{"compound": "Ge3SeS2(001)", "space_group": "P21/m, no. 11", "system": "terminated by S over Ge, from the bulk band edges", "method": "HSE06", "ionization energy [eV]": 5.26}
{"compound": "CuC2S2O6F6(001)", "space_group": "P-1, no. 2", "system": "terminated by 2 F over F, from the bulk band edges", "method": "r2SCAN+rVV10", "ionization energy [eV]": 6.91}
{"compound": "In2CdGeAs4(001)", "space_group": "I-42m, no. 121", "system": "terminated by half a plane of In over 2 As, from the bulk band edges", "method": "HSE06", "ionization energy [eV]": 4.75}
{"compound": "Mn3Nd2Sb4S12(01-1)", "space_group": "P-1, no. 2", "system": "terminated by S over S, from the bulk band edges", "method": "r2SCAN", "remark": "4f levels left out", "ionization energy [eV]": 5.12}
{"compound": "YCrSeO6", "space_group": "P-31c", "system": "(0001) surface, ending in half a plane of CrSe over 3 O, from the bulk band edges", "method": "r2SCAN+U", "ionization energy [eV]": 5.33}
{"compound": "half-Heusler SnRhTa(331)", "system": "terminated by half a plane of Ta over Rh, from the bulk band edges", "method": "r2SCAN", "ionization energy [eV]": 5.14}
{"compound": "wurtz-stannite CdAg2SiS4(110)", "system": "terminated by Cd over S, from the bulk band edges", "method": "HSE06", "ionization energy [eV]": 6.02}
{"compound": "As2SO6", "space_group": "P21212", "system": "(001) surface, ending in 2 O over As2S, from the bulk band edges", "method": "r2SCAN+rVV10", "ionization energy [eV]": 7.34}